First-principles data

hafnium oxide (Pca2_1, no. 29), W_Hf, total spin moment of 0 μB in the -4 charge state and 1 μB in the -5 charge state by HSE06 (remark: one charge is never the lowest (negative U); an unsure charge correction; the host itself traps this carrier about as well) => (4-/5-) defect level above the top of the valence band 5.86 eV, (4-/5-) defect level below the bottom of the conduction band 0.23 eV
B-niobium pentoxide (C2/c, no. 15), Hf_Nb by r2SCAN with HSE06 band edges (remark: spin-orbit coupling matters here, and is left out; less sure for a partly filled d or f shell; the host's gap is unsure; this method missed its lab check) => (1+/1-) defect level above the top of the valence band 1.09 eV, (1+/1-) defect level below the bottom of the conduction band 2.97 eV
beta-silicon nitride (P6_3/m, no. 176), Ti_Si-C_Si complex, N↑ − N↓ equivalent to 0 μB at q = 0 and 1 μB at q = -1, higher-lying local minimum at q = -1 by HISS (remark: this method missed its lab check) => (0/1-) defect level above the top of the valence band 3.68 eV, (0/1-) defect level below the bottom of the conduction band 2.94 eV
luzonite Ga3AlAs4 (P-43m), interstitial W, an ordered alloy by DD-RSH-CAM (remark: a lower state may be missing; spin-orbit coupling matters here, and is left out; less sure for a partly filled d or f shell; a charge may not be stable; this method missed its lab check) => (3+/2+) defect level above the top of the valence band 0.07 eV, (3+/2+) defect level below the bottom of the conduction band 1.83 eV
wurtzite beryllium oxide (P6_3mc, no. 186), Re_Be by HSE06 (remark: spin-orbit coupling matters here, and is left out; less sure for a partly filled d or f shell; an unsure finite-size correction; the host's gap may be too narrow) => (4-/5-) defect level above the top of the valence band 8.75 eV, (4-/5-) defect level below the bottom of the conduction band 0.81 eV
ordered Hf0.5Zr0.5O2 (Pc, no. 7), F_O-Al_Zr complex, ordered phase of the alloy, minimum-energy defect configuration at each q by r2SCAN (remark: one charge would lose its carrier to a band; not checked against measurements) => (1-/2-) defect level above the top of the valence band 4.64 eV, pressure coefficient of the energy separation from the VBM up to the (-1/-2) level 17 meV/GPa, rate of change with pressure of EC − ET for the (-1/-2) level -4 meV/GPa
silicon, Cr_i-Au_Si complex, total spin moment of 3 μB in the 0 charge state and 4 μB in the -1 charge state by DD-r2SCAN => (0/1-) defect level above the top of the valence band 1.02 eV, (0/1-) defect level below the bottom of the conduction band 0.13 eV
OH2 on S's site in free-standing monolayer 2H-MoS2 by HSE06 (remark: the same atoms are lower as another defect; such values missed their lab check) => (2+/1+) defect level above the top of the valence band 0.41 eV, (2+/1+) defect level below the bottom of the conduction band 1.82 eV, ε(+2/+1) vs. vacuum -5.97 eV, (1+/0) defect level above the top of the valence band 0.73 eV, (1+/0) defect level below the bottom of the conduction band 1.49 eV, ε(+1/0) vs. vacuum -5.65 eV
W_i in amorphous Al3O3N, cell average, taking the minimum-energy configuration from each cell by HSE06 on r2SCAN geometries (remark: not checked against measurements; a learned potential made the glass) => (4+/3+) defect level above the top of the valence band 1.91 eV, (3+/1+) defect level above the top of the valence band 2.98 eV, (1+/0) defect level above the top of the valence band 3.43 eV
Aurivillius-phase strontium bismuth tantalate (Cmc2_1, no. 36), Au_i by HSE06 (remark: a lower state may be missing; spin-orbit coupling matters here, and is left out; less sure for a partly filled d or f shell; an unsure finite-size correction; the host's gap is unsure; this method missed its lab check) => (5+/3+) defect level above the top of the valence band 0.85 eV, (5+/3+) defect level below the bottom of the conduction band 2.91 eV
ordered GeSe0.25S0.75 (P-1, no. 2), Ru_Ge, alloy with ordered site occupancy, 2i crystallographic site with 3 adjacent sulfur atoms, 2.44 Å away on average by DD-RSH-CAM (remark: less sure for a partly filled d or f shell; a charge may not be stable) => (0/1-) defect level above the top of the valence band 1.19 eV, (0/1-) defect level below the bottom of the conduction band 0.39 eV, (1-/2-) defect level above the top of the valence band 1.36 eV, (1-/2-) defect level below the bottom of the conduction band 0.21 eV
wurtzite AlN (P63mc), Li on Al's site next to S on N's site, in its lowest form at each charge by r2SCAN (remark: its two charges lie on unlike sites or axes; not checked against measurements) => (1+/0) defect level above the top of the valence band 0.36 eV, pressure coefficient of the energy separation from the VBM up to the (+1/0) level -2 meV/GPa, rate of change with pressure of EC − ET for the (+1/0) level 44 meV/GPa
cassiterite (tin dioxide), Mo_Sn, charge-state-specific ground-state geometry by HSE06 (remark: not checked against measurements) => (1+/0) defect level above the top of the valence band 2.68 eV, pressure coefficient of the energy separation from the VBM up to the (+1/0) level 16 meV/GPa, rate of change with pressure of EC − ET for the (+1/0) level 39 meV/GPa
corundum (alumina), As_Al, total spin moment of 1 μB in the -1 charge state and 0 μB in the -2 charge state by HSE06 => (1-/2-) defect level above the top of the valence band 6.37 eV, (1-/2-) defect level below the bottom of the conduction band 1.74 eV
ordered Ga0.5Al0.5Sb (#115), bismuth atom occupying an aluminum lattice site, an ordered alloy by r2SCAN+rVV10 with HSE06 band edges (remark: spin-orbit coupling matters here, and is left out; a charge may not be stable) => (2+/1+) defect level above the top of the valence band 0.17 eV, (2+/1+) defect level below the bottom of the conduction band 0.92 eV
anatase (titanium dioxide), Co_Ti, N↑ − N↓ equivalent to 3 μB at q = 0 and 4 μB at q = -1, higher-lying local minimum at q = 0 by HISS (remark: the same atoms are lower as another defect; the host itself traps this carrier about as well; this method missed its lab check) => (0/1-) defect level above the top of the valence band 1.00 eV, (0/1-) defect level below the bottom of the conduction band 3.47 eV